First-principles data

With PBEsol, we obtain for Hf4CN (space group I-4m2) a volume of 15.7 Å³/atom.
With r2SCAN, we obtain for Ba2Sn4TlZn3 (space group No. 115) a volume of 27.3 Å³/atom.